Simulation summary

When LiMg2N4Tc [Pc, #7] is calculated with r2SCAN, the heat of formation is -0.7 eV atom⁻¹.